Computed values

crystal	space group	case	theory	remark	result
Ba3HfSn2O9	P4/mmm, No. 123	neutral O vacancy (site 4 of 4), vs. pure elements, 30 atoms/cell	MACE-MPA-0 (machine-learned potential)	-	defect formation energy 4.06 eV
KAgSiO3(001) slab	C2/c, No. 15	10.0 Å slab	PBE+D3(BJ)	-	ionization energy 3.90 eV
defect stannite ZnGa2S4(101) slab	-	9.3 Å slab	HSE06+D4	-	calculated band gap 3.22 eV
delafossite CuInO2(10-10) slab	-	3.9 Å slab	PBE+D3(BJ)	-	work function 5.54 eV
LiCuIn4	I422	(100) surface, 10.1 Å film	PBE	doubtful	density of states within about 0.2 eV of the Fermi level 0.456 states/eV per atom
BiSbSe3	Cm	sheet, 2 layers	PBE+D3(BJ)	doubtful	electron affinity 5.01 eV
W2MoS4Se2	P3m1	neutral Se vacancy (site 1 of 2), 36-atom cell	HSE06	-	calculated widest gap near the Fermi level 0.759 eV; calculated gap between filled and empty levels 0.759 eV
rock-salt LiCl	Fm-3m	(110) surface, 9.1 Å film	RPBE	-	electron affinity 1.59 eV